compound & space group & system & functional & remark & result \\
\hline
HfSn3S6Se2 & P3m1 & -3% biaxial strain parallel to (10-10) & HSE03 & - & computed band gap E_g 0.67 eV \\
YHf4Mn5 & P4/mmm & - & DFT (PBEsol) & - & power reflection coefficient at 589 nm 51.56 %; 589 nm refractive index 3.462; absorption index k at 589 nm 2.946; 193 nm refractive index 1.362; absorption index k at 193 nm 2.815 \\
MgMnZn2N & P4/mmm & with the lattice vectors of MgMnNi2N & DFT-LDA & - & magnetic moment 0.22 μB/atom \\
Mg4VO5 & I4/m & two-up, one-down spin sequence & r²SCAN-L & - & magnetic moment 0.10 μB/atom \\
Ba2CuO2F & R-3m & - & DFT (PBEsol) & - & formation energy per atom -2.40 eV atom⁻¹ \\
ZrAgGa & P6_3/mmc & - & hybrid DFT (HSE06) & without LO-TO splitting & ω_max(Γ) 222 cm⁻¹ \\
NiCu2 & P-3m1 & - & DFT-LDA & doubtful: it includes the strain energy of another functional's geometry & formation energy per atom 0.01 eV atom⁻¹ \\
In2Al3As4Sb & Imm2 & - & DFT (r2SCAN) & - & m_e* 0.09 m_e \\